Within DFT (r2SCAN), tetragonal magnesium indium tin arsenide (MgIn2SnAs4) (space group I-42m) ((001) biaxial strain, ε∥ = +1.5%, ε⊥ = 0) is found to have an energy relative to the unstrained cell of 4.665 meV/atom and a mean in-plane stress, positive in tension of 1.719 GPa.
Within DFT-PBEsol, chalcopyrite AGS (-1.5% uniaxial strain parallel to [001]) (remark: doubtful) is found to have a static dielectric constant of 10.2. Experimentally, unstrained AgGaS2 (chalcopyrite, I-42d) has a static permittivity of 8.37.
trigonal Ti3Sn2S5Se5 (space group P3m1) (at 2 gigapascals) was studied in r2SCAN+SOC, where its density of states within about 0.4 eV of the Fermi level equals 0.231 states/eV per atom.
LiNbO3-type ZnGeO3 (space group R3c) (+5.4% shear strain between [1-100] and [11-20]) was studied in N12, where its calculated smallest direct gap equals 2.018 eV.
Within DFT (r2SCAN), hexagonal lithium gallium silicide (LiGaSi) (space group P63/mmc) is found to have a calculated band gap of 0.26 eV.
Within hybrid DFT (HSE06), monoclinic barium strontium silver selenide (Ba3SrAg4Se6) (space group Cm) (biaxially strained by -1.5% in the (100) plane) is found to have a volume of 27.5 Å³ per atom.
Within DFT (r2SCAN), tetragonal ZnCo3Al2 intermetallic (space group P4/mmm) (lattice fixed to that of MgCo3Al2) is found to have a resistivity from phonons at 300 K (in the basal plane) of 4.686 μΩ cm, a resistivity from phonons at 300 K (along c) of 6.274 μΩ cm, an electron-phonon coupling constant λ of 0.070 and an electrons' mean free path at 300 K of 31.41 nm.
cubic NbMnFeSn intermetallic (space group F-43m) was studied in optPBE-vdW, where its formation energy equals -0.07 eV per atom.
monoclinic lead cadmium telluride (Pb3CdTe4) (space group C2/m) was studied in GFN1-xTB (tight binding), where its shear modulus (Hill average) equals 27.18 GPa, its Young's modulus (Hill average) equals 72.53 GPa, its Poisson's ratio (Hill average) equals 0.335, its longitudinal speed of sound in a polycrystal equals 3.554 km/s, its transverse speed of sound in a polycrystal equals 1.772 km/s and its elastic Debye temperature equals 190.8 K.
Within PBEsol on HSE06 bands + SOC, rhombohedral boron nitride (at 4.5 gigapascals) is found to have an electron mobility at 300 K (mean over directions) of 297.8 cm²/(V s), an electron mobility at 300 K (in the basal plane) of 347.0 cm²/(V s), an electron mobility at 300 K (along c) of 199.4 cm²/(V s), a hole mobility at 300 K (mean over directions) of 134.3 cm²/(V s), a hole mobility at 300 K (in the basal plane) of 179.8 cm²/(V s) and a hole mobility at 300 K (along c) of 43.33 cm²/(V s). Experimentally, BN (cubic, F-43m) has a hole mobility of 500 cm²/(V s) (5e+18 carriers per cm³, Hall mobility, p-type). Experimentally, BN (cubic, F-43m) at ambient pressure has an electron mobility of 200 cm²/(V s) (300 K) and a hole mobility of 500 cm²/(V s) (300 K). Experimentally, BN (zincblende, F-43m) has an electron mobility of 200 cm²/(V s) (n-type, highest achieved, donor density 6e16 cm-3).
rhombohedral LiICl2 (space group R-3m) was studied in HSE03, where its volume equals 38.2 Å³ per atom.
Within DFT (r2SCAN), monoclinic scandium indium aluminum nitride (ScInAl2N4) (space group C2/m) (biaxially strained by -0.8% in the (100) plane) is found to have a lowest optical phonon at the zone centre (negative if imaginary) of 172.0 cm⁻¹, a mean lattice thermal conductivity at 300 K of 15.06 W/(m K) and a mean lattice thermal conductivity at 300 K with a single isotope of each element of 15.07 W/(m K).
hexagonal tungsten gallium carbide (W2GaC) (space group P63/mmc) (at 4.5 gigapascals) was studied in DFT (r2SCAN), where its lattice constant a equals 3.030 Å, its lattice constant c equals 13.06 Å, its density equals 14.37 g/cm³, its mean distance to the nearest neighbour equals 2.264 Å, its shortest distance from C to its first shell of neighbours equals 2.112 Å and its longest distance from C to its first shell of neighbours equals 2.112 Å.
Within hybrid DFT (HSE06), orthorhombic Sc4BS3 (space group Cmmm) is found to have a lowest optical phonon at the zone centre (negative if imaginary) of 161.6 cm⁻¹.
Within DFT-PBEsol, tetragonal Fr2NbSeCl5 (space group I4mm) (+3% [001] uniaxial strain, lateral dimensions fixed) is found to have a calculated band gap of 1.60 eV.
Ga4CN2O (space group I-42m) (on the lattice of Al4CN2O) was studied in sX-LDA, where its calculated band gap equals 2.84 eV.
Nb2Cr3Mo (space group R-3m) (-0.5% biaxial strain in the (0001) plane) was studied in PET-OMat-S (machine-learned potential), where its lowest optical phonon at the zone centre (negative if imaginary) equals 151.3 cm⁻¹.
Within DFT-PBEsol, tetragonal barium copper boride (BaCu2B2) (space group I4/mmm) is found to have a formation energy of 0.23 eV per atom.
Y4Au3Li (space group P4/mmm) (+2.4% biaxial strain in the (001) plane) was studied in DFT (LDA), where its density of states within about 0.2 eV of the Fermi level equals 0.764 states/eV per atom, its energy relative to the unstrained cell equals 9.876 meV/atom and its mean in-plane stress, positive in tension equals 2.968 GPa.
trigonal ZrMo2SiC4 (space group P3m1) (biaxially strained by +1% in the (10-10) plane) was studied in PET-OMat-S (machine-learned potential), where its lowest optical phonon at the zone centre (negative if imaginary) equals 88.06 cm⁻¹.
rhombohedral lanthanum indium copper oxide (La3InCu4O8) (space group R-3m) was studied in DFT-PBEsol, where its elastic constant C13 equals 88.51 GPa, its elastic constant C33 equals 225.4 GPa, its elastic constant C44 equals 12.22 GPa, its Poisson's ratio (Hill average) equals 0.390, its longitudinal speed of sound in a polycrystal equals 5.136 km/s and its transverse speed of sound in a polycrystal equals 2.183 km/s.
YTeBr (space group P4/nmm) was studied in DFT-PBEsol, where its electron effective mass equals 0.39 electron masses.
monoclinic molybdenum triboride (space group C2/m) was studied in hybrid DFT (HSE06), where its formation energy equals -0.24 eV per atom.
triclinic cesium copper fluoride (Cs3CuF6) (space group P-1) (at 4 gigapascals) was studied in hybrid DFT (HSE06), where its largest spin moment on one atom equals 1.302 μB.
Within DFT (r2SCAN), orthorhombic magnesium zirconium trioxide (space group Imma) is found to have a calculated band gap of 3.67 eV.
Within LDA (VWN), Cu3Au-type MnPt3 ((111) biaxial strain, ε∥ = +2%, ε⊥ = 0) is found to have a density of states within about 0.2 eV of the Fermi level of 0.889 states/eV per atom, a mean Fermi velocity of 3.772 10⁵ m/s, a spin polarisation near the Fermi level of 25.25 % and a largest spin moment on one atom of 3.773 μB. Experimentally, unstrained MnPt3 (Cu3Au type, Pm-3m) has an ordered moment of 3.64 μB (for Mn, ordered state).
Within r2SCAN+D3(BJ), rhombohedral aluminium monotelluride (space group R3m) (at 8 gigapascals) is found to have a change in volume of -16.54 %.
Within rVV10, In2ZrCl6 (space group P-3m1) is found to have a hole mass (harmonic mean over directions) of 0.818 m_e, a shear modulus (Hill average) of 5.00 GPa, a Young's modulus (Hill average) of 13.93 GPa, an elastic constant C11 of 40.85 GPa and an elastic constant C12 of 16.95 GPa.
tetragonal strontium nickel ruthenium germanide (SrNiRuGe2) (space group I-4m2) (biaxially strained by +1.5% in the (001) plane) was studied in rMS-RPBEl, where its calculated band gap equals 0.00 eV.
orthorhombic beryllium mercury manganese telluride (BeHgMnTe3) (space group Imm2) was studied in hybrid DFT (HSE06) (remark: not the ground state), where its lowest optical phonon at the zone centre (negative if imaginary) equals 29.79 cm⁻¹.
tetragonal Hf4AuGa intermetallic (space group I422) was studied in DFT-PBEsol (remark: without LO-TO splitting), where its highest zone-center phonon equals 245 cm⁻¹.
Within DFT (r2SCAN), tetragonal lutetium scandium telluride (LuScTe) (space group P4/nmm) is found to have a resistivity times mean free path, ρλ (along c) of 20.81 10⁻¹⁶ Ω m².